{"formula": "Hf2Ti4Ga3C3", "sg": "C2/c", "xc": "r2SCAN", "average Bader volume of Hf [Å^3]": 14.1, "average Bader volume of Ti [Å^3]": 9.5, "average Bader volume of Ga [Å^3]": 21.8, "average Bader volume of C [Å^3]": 13.2}
{"formula": "Rb2BeSiO4", "sg": "Fddd", "xc": "r2SCAN", "computed band gap [eV]": 5.14}
{"formula": "Hf4ZnAl", "sg": "C2/m", "xc": "r2SCAN", "real dielectric function ε1(633 nm)": 7.1, "imaginary permittivity ε″ at 633 nm": 26}
{"formula": "ZrTi2Zn", "sg": "P4/mmm", "xc": "r2SCAN", "magnetic moment per atom [μB per atom]": 0.00}
{"formula": "VRhIrGa", "sg": "I-4m2", "xc": "r2SCAN", "closest Rh–Ga contact distance [Å]": 2.64, "closest V–Ir contact distance [Å]": 2.64, "closest V–Rh contact distance [Å]": 2.64}
{"formula": "CuMgSbSe3", "sg": "P21/m", "xc": "r2SCAN", "average volume per atom [Å³ per atom]": 23.3}
{"formula": "CsPbBiCl6", "sg": "P312", "xc": "r²SCAN+rVV10 shifted to the HSE06 gap", "refractive index perpendicular to the c axis at 589 nm": 1.89, "real part of the refractive index for E ∥ c at 589 nm": 1.87}
{"formula": "MnFeN2", "sg": "R3m", "xc": "r2SCAN", "absorptive part of the interband relative permittivity at 3 eV": 11, "absorptive part of the interband relative permittivity at 5 eV": 6.0}